First-principles data

Task: estimate the r²SCAN+D3(BJ) result for C4H8N10S8 in P-1.
Answer: average volume per atom 13 Å3/atom